- atomic O adsorbed on hydroxylated anatase TiO2(001), with 4.7 terminal OH per nm², coverage 0.78 per nm²: r2SCAN+rVV10 (remark: not checked against measurements; the real surface's reconstruction is left out; a bond of the surface opens) adsorption energy, defined as E(adsorbate/surface) − E(surface) − E(free adsorbate) -2.06 eV, binding energy relative to ½ O2 (negative = more stable than ½ O2) 0.77 eV
- atomic Cl adsorbed on dried amorphous SiO2, with strained, exposed Si and 1.4 free OH per nm², coverage 0.69 per nm²: HSE06-D3//r2SCAN+rVV10 (remark: the same calculation in r2SCAN+rVV10 missed its lab check; one small patch, and a learned potential made the glass; the surface is metastable, as it has a lower form) adsorption energy, defined as E(adsorbate/surface) − E(surface) − E(free adsorbate) -0.84 eV, binding energy relative to ½ Cl2 (negative = more stable than ½ Cl2) 0.47 eV
- SiCl4 adsorbed on bare wurtzite ZnO(10-10), coverage 0.75 per nm², intact: HSE06-D3//r2SCAN+rVV10 (remark: not checked against measurements; at best metastable, as a reacted form is lower in r2SCAN+rVV10) adsorption energy, defined as E(adsorbate/surface) − E(surface) − E(free adsorbate) -0.78 eV
- octafluorocyclobutane adsorbed on Mo(110), with half a layer of O in threefold hollows (2×1), coverage 0.89 per nm², intact: r2SCAN+rVV10 (remark: not checked against measurements) adsorption energy, defined as E(adsorbate/surface) − E(surface) − E(free adsorbate) -0.49 eV
- adsorbed CH2CO on Cu(111): optB88-vdW//rev-vdW-DF2 (remark: the same calculation in rev-vdW-DF2 missed its lab check) energy of adsorption (negative = exothermic) -0.42 eV, E_form (ref. CH4(g), H2O(g), H2(g)) 3.36 eV
- acetone adsorbed on Si(100)-(2×1), with one OH and one H on each dimer, and every OH on the same side of the row, coverage 0.85 per nm², intact: ωB97M-V//r2SCAN+rVV10 (remark: not checked against measurements; at best metastable, as a reacted form is lower in r2SCAN+rVV10) adsorption energy, defined as E(adsorbate/surface) − E(surface) − E(free adsorbate) -0.68 eV
- AlEt3 adsorbed on hydroxylated monoclinic ZrO2(-111), with 4.5 bridging OH per nm², coverage 0.75 per nm², intact: ωB97M-V//r2SCAN+rVV10 (remark: not checked against measurements; counts from the monomer, though the vapour can be largely dimers; a bond of the surface opens) adsorption energy, defined as E(adsorbate/surface) − E(surface) − E(free adsorbate) -2.29 eV
- H2O on Si-terminated tetragonal MoSi2(112) with 7.3 preadsorbed O atoms per nm², 1.24 nm² cell: rev-vdW-DF2 (remark: this method missed its lab check on clean surfaces; the surface itself rearranges; the layer rearranges into a lower form than its reference; the layer has a lower arrangement that the search missed; may include a further rebuilding of the surface) energy of adsorption (negative = exothermic) -0.78 eV, shift in adsorption energy vs. the clean surface (positive if weaker) -0.34 eV
- W(NtBu)2(NMe2)2 adsorbed on amorphous InGaZnO4 with 6.9 OH per nm², coverage 0.43 per nm², intact: HSE06-D3//r2SCAN+rVV10 (remark: not checked against measurements; partly dissociated, with a bond stretched by over 18%; one small patch, and a learned potential made the glass; the surface is metastable, as it has a lower form; a bond of the surface opens) adsorption energy, defined as E(adsorbate/surface) − E(surface) − E(free adsorbate) -2.12 eV
- octafluorocyclobutane adsorbed on bare NiSi(010), in the setting Pnma, whose b is the shortest axis, coverage 0.89 per nm², intact: r2SCAN+rVV10 (remark: not checked against measurements; the thin slab distorts; the surface is metastable, as it has a lower form; at best metastable, as a reacted form is lower in r2SCAN+rVV10) adsorption energy, defined as E(adsorbate/surface) − E(surface) − E(free adsorbate) -0.38 eV
- SiMe3(NHSiMe3) adsorbed on hydroxylated α-Al2O3(0001), with 15.3 bridging OH per nm², coverage 0.73 per nm², intact: r2SCAN+rVV10 (remark: not checked against measurements) adsorption energy, defined as E(adsorbate/surface) − E(surface) − E(free adsorbate) -0.80 eV
- NEt3 adsorbed on bare Cu2O(111), coverage 0.81 per nm², intact: rev-vdW-DF2//r2SCAN+rVV10 adsorption energy, defined as E(adsorbate/surface) − E(surface) − E(free adsorbate) -1.52 eV
- atomic N adsorbed on clean Ta(110), coverage 0.81 per nm²: rev-vdW-DF2 (remark: the same calculation in r2SCAN+rVV10 missed its lab check) adsorption energy, defined as E(adsorbate/surface) − E(surface) − E(free adsorbate) -8.23 eV, binding energy relative to ½ N2 (negative = more stable than ½ N2) -3.07 eV
- trifluoroacetylacetone (enol) adsorbed on Ir(111), with a quarter layer of O in fcc hollows (2×2), coverage 0.98 per nm², intact: vdW-DF2 (remark: not checked against measurements; a bond of the surface opens) adsorption energy, defined as E(adsorbate/surface) − E(surface) − E(free adsorbate) -0.48 eV
- atomic F adsorbed on the clean AlN(10-10) surface, coverage 1.08 per nm²: ωB97M-V//r2SCAN+rVV10 (remark: not checked against measurements) adsorption energy, defined as E(adsorbate/surface) − E(surface) − E(free adsorbate) -4.57 eV, binding energy relative to ½ F2 (negative = more stable than ½ F2) -3.76 eV
- SiCl3I adsorbed on Si-terminated PtSi(011) (axes b < a < c): optB88-vdW//rev-vdW-DF2 (remark: the same calculation in rev-vdW-DF2 missed its lab check) energy of adsorption (negative = exothermic) -0.61 eV, ΔE_f [HCl(g)/SiH4(g)/HI(g)/H2(g) reference] -3.70 eV